[r²SCAN on HSE06 geometries] alpha-quartz SiO2 in P3221, Tc on Si's site, charge 0, spin 1/2, about C2 symmetry, nucleus: Tc with 4 O at 1.85 to 1.86 Å, part of the defect and with the most spin (remark: transition-metal guests' couplings missed their lab check; the ground state is unsure; the orbital term is left out, and may be large): isotropic ⁹⁹Tc hyperfine coupling a = -491 MHz, ⁹⁹Tc dipolar hyperfine constant b (A∥ = a + 2b) = -120 MHz